HSE06 at r2SCAN's lattice gives the Ti_{Si}–C_{i} pair in 4H-SiC (4H polytype, charge -1, Cs symmetry, local vibrational mode: the 3rd highest of 3, mostly of atoms other than the defect's C, in a phonon gap) (remark: its lab check passed, but had no case like this) a mode frequency (harmonic) of 677 cm-1.
r2SCAN+rVV10 on rev-vdW-DF2 geometries gives an ordered monolayer of the carboxylic acid C8H8O2 (R-COOH → RCOO* + H*, R = benzyl, H* on a surface anion) on clean alpha-Al2O3 (0001) (2-molecule cell, 5.11 molecules/nm²) (remark: this kind of calculation missed its lab check; such changes were mostly too negative; includes a rearrangement of the surface) a work function shift relative to the uncoated surface, from the vacuum potential step in the absence of band bending of -0.78 eV.
r2SCAN+rVV10 gives the band of the rock of SiH2 bonded to two O (mixed with the skeletal bend at SiH2 bonded to two O; one mode per cell) at the reacting site after the step O-H* + O-SiH2(NHtBu)* → (O)2SiH2* + tBuNH2 (earlier: SiH2(NHtBu)2 binds at O-H and loses NHtBu as tBuNH2) on amorphous InGaZnO4 with 6.9 OH per nm² (1.2 nm² cell) (remark: not checked against measurements; one small patch, and a learned potential made the glass; the product may have lower forms) an IR intensity per cell with the field normal to the surface of 27 km/mol.
HSE06 ΔSCF on r2SCAN+rVV10 geometries predicts that a surface Hf atom (bonded to 6 O and H; 1.0 Å below the adsorbate-free surface's top heavy atom) beside reacted SiH3(NiPr2) (split into C6H16NSi (on Hf and O) and H (on Hf)) on bare monoclinic HfO2(001) (coverage 0.95 per nm²) (remark: its lab check passed, but had no case like this; the surface is metastable, as it has a lower form; its calibration, in a metal, may not carry over; other products may be lower; less sure for a transition metal in a compound) has a BE(Hf 4f7/2) relative to E_vac of the surface prior to adsorption (single-line experimental calibration) of 21.87 eV.
HISS gives B_i in the interfacial region of Si4O5N2 on Si(001) (0.5 Å into the amorphous Si4O5N2 from interface 2, bonded to 1 O + 2 Si at charge +1, bonded to 1 N + 1 O + 1 Si at charge -1) (remark: one site in one model; shallow levels aren't counted; includes a wider rearrangement of the stack; its depth differs with its charge) a most stable defect charge state with the Fermi energy at the top of the silicon valence band of 1 e and a thermodynamically stable charge state for EF at the Si CBM of -1 e.
r²SCAN predicts that c-Si (Fd-3m) containing 1.5×10²¹ Zn atoms per cm³ on lattice sites (3.12 at.%) (ordered array of charge-neutral dopants, undoped r2SCAN cell parameters, dopant point group -43m) (remark: not checked against measurements) has an average Zn nearest-neighbor distance of 2.384 Å, a Zn off-centering distance of 0.00 Å and an average bond length of the replaced host atom before doping of 2.357 Å.
r²SCAN predicts that an O atom (bonded to 1 Ga and 3 Zn; 3.87 Å from the defect) at an O vacancy with one H 2.8 Å away (charge -1; as H on metal; the missing O was bonded to 1 Ga and 2 Zn; the metals nearest to the vacant site are Zn at 1.5 Å, Ga at 1.6 Å, Zn at 1.9 Å, Zn at 3.2 Å and Zn at 3.5 Å) in amorphous Ga-Zn-O with Ga:Zn = 1:5 (remark: such values missed their lab check; a learned potential made the glass; metals trap two of the electrons, and in HSE06 such forms are almost never as stable as charge +1) has a NQCC C_Q for ¹⁷O of 2.68 MHz and an electric field gradient asymmetry parameter of 0.82.
r2SCAN with HSE06 band edges gives the Ti_{In} defect in ordered In0.25Al0.75P (P-43m) (atomically ordered alloy) (remark: this method missed its lab check) a max. stable charge state q of 1 e and a lowest stable charge state q of -1 e.
PBEsol ΔSCF on r2SCAN+rVV10 geometries predicts that a C atom (bonded to H, O and 2 C; one of 4 alike) of intact adsorbed Ti(OiPr)4 on bare Mo(110) slab (surface coverage 0.65 nm⁻²) (remark: not checked against measurements) has a core-level C 1s binding-energy shift (relative to C bonded to H, O and 2 C in gaseous Ti(OiPr)4, after adding the adsorbate-free surface's work function) of -0.38 eV.
PBEsol on HSE06 geometries gives the Ir_{Ga} defect in GaN (charge 0, spin 1, about Cs symmetry, nucleus: Ir with 4 N at 2.02 to 2.13 Å, part of the defect and with the most spin) (remark: transition-metal guests' couplings missed their lab check; the orbital term is left out, and may be large; the isotropic part lacks core polarization) an anisotropic ¹⁹³Ir hyperfine constant b (A∥ = a + 2b) of -15.2 MHz.
r2SCAN+rVV10 gives the reaction O-VOCl2* + H2O → O-VCl2(OH)2* (addition across a double bond; following O-H* + VOCl3 → O-VOCl2* + HCl; the grafted V is bonded to one O of the surface) on silanol-terminated SiO2(101) in the α-cristobalite structure, αOH = 4.9 OH/nm² (single silanols only) (in-plane supercell area 1.63 nm²) a R(V-O) in the transition-state geometry, new bond of 1.97 Å, a TS bond distance H-O, shorter of the two bonds formed in the reaction of 1.03 Å, a TS bond distance H-O, longer of the two bonds formed in the reaction of 1.14 Å, a transition-state interatomic distance of the O–H bond broken in the reaction, smaller of two values of 1.27 Å, a TS bond length of the longer of the two O–H bonds that are cleaved of 1.54 Å and a lower bound on the size of the imaginary frequency along the reaction coordinate at the TS of 490 cm-1.
HSE06-D3(BJ) on r2SCAN+rVV10 geometries gives a parallel bilayer of H-WTe2 on SnS2 in AbC BcB stacking (atomic planes listed from the bottom, A/B/C for anions, layers strained to share one in-plane unit cell) (remark: not checked against measurements; sensitive to the layer spacing, which this method didn't relax) an energy relative to AbC AbA stacking of -18.47 meV per unit cell.
r²SCAN predicts that Hf-doped MgZnO2 (Pmc2₁) with 3.12% of the Zn sites replaced by Hf (6.6×10²⁰ cm⁻³) (periodically doped ordered alloy, neutral impurities, r2SCAN cell parameters from before doping, excluding SOC) (remark: not checked against measurements) has a calculated centre of gravity of the impurity band in the band gap above the top of the valence band of 2.85 eV, a calculated lower edge of the impurity band (IB) in the bandgap relative to EV of 2.46 eV, a calculated maximum energy of the in-gap impurity band (IB), referenced to Ev of 2.96 eV, an occupancy of the in-gap impurity band of 100 %, a projection of the in-gap impurity band onto the Hf atom of 2 % and a projection of the in-gap impurity band onto the atoms adjacent to Hf of 1 %.
harmonic transition-state theory on optB88-vdW//rev-vdW-DF2 gives the reaction NH2* → NH* + H* on Ru(10-15) precovered with 8.9 NH per nm² (1.35 nm² cell) (remark: the same calculation in rev-vdW-DF2 missed its lab check on clean surfaces' barriers) a log10(kf/s⁻¹) at 200 °C of -1.5, a log10(kf/s⁻¹) at 300 °C of 1.2 and a log10(kf/s⁻¹) at 400 °C of 3.1.
RPBE//rev-vdW-DF2 predicts that Si3H8 adsorbed on Si-terminated PtSi(011) (b < a < c) precovered with 5.1 F nm⁻² (slab cell with a surface area of 1.58 nm²) (remark: the same calculation in rev-vdW-DF2 missed its lab check on clean surfaces; it may split as it lands) has a chemisorption or physisorption energy (negative if bound) of 0.53 eV and a change in adsorption energy relative to the clean surface (positive = weaker binding) of 0.23 eV.
RPBE predicts that grain boundary diffusion of In along the Σ5 (310)[001] symmetric tilt grain boundary in fcc Rh (remark: the same calculation in r2SCAN missed its lab check; may depend on the cell's width) has an In interstitial/interstitialcy migration energy, [001] direction of 0.98 eV and an In interstitial/interstitialcy migration energy, [1-30] direction of 1.22 eV.